DFT results

Calculations on an H atom (of a hydroxyl; nearest O at 0.971 and 2.51 Å; its O has Ga at 1.90 Å (which has 4 O), In at 2.30 Å (6 O)) at interstitial H (charge -1; as a hydroxyl; nearest metals Ga at 2.4 Å, In at 2.6 Å, In at 2.6 Å, Zn at 3.0 Å and Ga at 3.2 Å) in amorphous InGaZnO4 generated with a cooling rate of 270 K/ps with LAK on r2SCAN geometries (remark: such values missed their lab check, which had only other elements; a learned potential made the glass; it may ionize in a larger cell; metals trap two of the electrons, and in HSE06 such forms are almost never as stable as charge +1; includes a lasting rearrangement of the glass) yield a quadrupolar coupling C_Q(²H) of 0.283 MHz and an asymmetry parameter of the nuclear quadrupole interaction of 0.04.

Calculations on an H atom (of a hydroxyl; nearest O at 0.967 and 2.25 Å; its O has In at 2.24 Å (which has 6 O), In at 2.40 Å (6 O), In at 2.44 Å (6 O)) at an O vacancy holding two H (charge +2; as one H on metal and a hydroxyl; the missing O was bonded to 4 In; nearest metals In at 2.1 Å, In at 2.2 Å, In at 2.3 Å, In at 2.3 Å and In at 3.4 Å) in amorphous In-Ga-Zn oxide (In:Ga:Zn = 10:1:1) with HSE06 on r2SCAN geometries (remark: such values missed their lab check, which had only other elements; a learned potential made the glass) yield a quadrupolar coupling C_Q(²H) of 0.303 MHz and an asymmetry parameter of the nuclear quadrupole interaction of 0.05.